{"compound": "gallium dangling bond back-bonded to three nitrogen atoms near the interface of SiO₂ on polar GaN faces", "system": "0.7 Å into the GaN from interface 1, the Ga face, (0001), of GaN against SiO2, total charge 0, reaction: Ga• + H2S → Ga-SH + H", "method": "LC-ωPBE", "remark": "one path at one site in one model; the dangling bond's spin starts on another atom; the released atom ends up bonded, not free; not checked against measurements", "initial-state energy relative to the isolated neutral dangling bond and gas-phase H₂S [eV]": 0.27, "final-state energy, EFS, with the bare neutral dangling bond and H₂S in the gas phase as the energy zero [eV]": 0.88}
{"compound": "threefold-coordinated C atom (Si_3≡C•) near the interface of SiO₂ on polar 4H-SiC faces", "system": "0.8 Å into the 4H-SiC from interface 2, the C face, (000-1), of 4H-SiC against SiO2, total charge 0, reaction: C• + H2S → C-SH + H", "method": "r2SCAN+rVV10", "remark": "one path at one site in one model; the bonds that change differ from those named; not checked against measurements", "initial-state energy relative to the isolated neutral dangling bond and gas-phase H₂S [eV]": -0.09, "ETS − E(DB⁰) − E(H₂S, gas) [eV]": 2.17}